Computed values

According to vdW-DF3-opt2, the (101) face of AuCu (I41/amd, #141) (10.3 Å film) (remark: doubtful: it includes the strain energy of another functional's geometry) has a specific surface energy of 1.6 J m-2.